Task: estimate the HISS result for ZrZnSi (P-6m2).
Answer: volume per atom 16.5 Å³ per atom

Task: estimate the PET-OMAD-S (machine-learned potential) result for HfNb4 (R-3m).
Answer: volume per atom 18.2 Å³ per atom

Task: estimate the AM05 result for TiPtSi (F-43m) ((001) in-plane biaxial strain of +1%).
Answer: volume per atom 16.7 Å³ per atom

Task: estimate the DFT-PBEsol result for RbBiIn2Cl6 (R3).
Answer: volume per atom 34.6 Å³ per atom

Q: What does r²SCAN+rVV10 give for AuCoP (P4/nmm)?
A: The volume per atom is 13.8 Å³ per atom.

Task: estimate the DFT-PBEsol result for LaPtAs (P-6m2).
Answer: volume per atom 21.9 Å³ per atom

Task: estimate the HSE06+D3(BJ) result for Sn5GeAs6 (Cm).
Answer: volume per atom 25.3 Å³ per atom

Task: estimate the DFT (LDA) result for Sc2SbTe (P4/mmm).
Answer: volume per atom 23.6 Å³ per atom